| formula | symmetry | case | theory | cubic anharmonic force as a percentage of the harmonic force at classical thermal displacements | percentage share of four-phonon interactions in the scattering of heat-conducting phonons | Wigner coherence term as a percentage of total κ_L |
|---|---|---|---|---|---|---|
| Ag3TaSe4 | #215 | at 300 kelvin | r2SCAN+rVV10 | 20 | 40 | 4 |
| La3ScS6 | #58 | at 600 kelvin | DFT-r2SCAN | 22 | 9 | 30 |